compound & system & theory & remark & min E_seg vs. substitutional solute in bulk W (E_seg < 0: segregation favored) [eV] \\
\hline
F impurity at the Σ9 (114)[11̄0] symmetric tilt grain boundary in body-centered cubic W & solute coverage of one atom per 0.85 nm² & RPBE & the same calculation in r2SCAN missed its lab check & -3.13 \\